Compound, Space group, Case, lab value, Method, Remark, Result
SrZn2InGa, I4mm, "point defect Zn_{Sr}^×, 25-atom cell", -, HISS, -, density of states within about 0.4 eV of the Fermi level 0.292 states/eV per atom
Rb2NaMnO4, P2_1/m, "point defect Tc_{Mn}, 1 in 4", -, HSE, doubtful, calculated widest gap near the Fermi level 2.159 eV
NbW4Mo5, P4/mmm, "point defect Va_{Nb}^×, 40-atom cell", -, GGA-PBEsol, -, density of states within about 0.4 eV of the Fermi level 0.627 states/eV per atom
MgZnO2, C2/m, "Cl substituting for O (next to 5 Mg and 1 Zn), 1 in 18", Mg0.5Zn0.5O (alloy): band gap = 4.5 eV (film), rev-vdW-DF2, -, calculated widest gap near the Fermi level 1.889 eV; calculated gap between filled and empty levels 0.000 eV
CoIn2(010) slab, Fddd, 9.4 Å film, -, HSEsol, doubtful: it includes the strain energy of another functional's geometry, surface energy 0.06 J/m²
LaY2Al9, C2/m, "point defect Va_{Al}^× (site 1 of 3), 36-atom cell, from the pure elements", -, r²SCAN, -, defect formation energy 1.63 eV
YRhZn4, F-43m, -, -, SOGGA, -, shear modulus (Hill average) 70.96 GPa; Young's modulus (Hill average) 179.7 GPa; elastic constant C11 226.4 GPa; elastic constant C12 78.78 GPa; elastic constant C44 69.12 GPa; Poisson's ratio (Hill average) 0.266
Ti2WCu(110) slab, P4/mmm, 6.7 Å film, -, r²SCAN, -, mean distance to the nearest neighbour 2.627 Å; distance between the film's outermost nuclei 4.412 Å; shortest distance between two atoms 2.602 Å
MgAl2B6, -, "(10-10) thin film, about 14 Å thick ({11-20} on the underlying hexagonal axes), with In for the outermost Al", -, LDA, -, density of states within about 0.2 eV of the Fermi level 0.172 states/eV per atom
TiNi2CuAl2, Amm2, -, -, r²SCAN, -, lattice constant a 2.780 Å; lattice constant b 4.221 Å; lattice constant c 12.93 Å; density 6.189 g/cm³; mean distance to the nearest neighbour 2.516 Å; shortest distance between two atoms 2.507 Å
U2Rh2In, P4/mbm, "(100) surface, 7.5 Å film", -, BEEF-vdW, -, work function 3.45 eV
Al2B3As3Sb2, C2, -, -, SCAN+rVV10, -, density of states within about 0.4 eV of the Fermi level 0.080 states/eV per atom
HfZr2NbN4(110) slab, P4/mmm, 6.7 Å film, -, GGA-PBEsol, -, work function 2.47 eV
pyrochlore Lu2Sn2O7, -, "point defect Cd_{Lu}, 1 in 8", -, r²SCAN+rVV10, -, substitution energy 8.47 eV
WAlSe4, C2/m, -, -, r²SCAN, -, volume 21.7 Å³ per atom
Ca4GeTe5, I4, -, -, HSE, -, density 4.558 g/cm³; mean distance to the nearest neighbour 3.047 Å; lattice constant a 9.997 Å; lattice constant c 6.350 Å; mean distance from Te to its 6 nearest neighbours 3.168 Å